Calculated properties

With HSE12, we obtain for triclinic C4H20Cl6Ir2O6 in P-1, triclinic a calculated band gap E_g of 4.24 eV.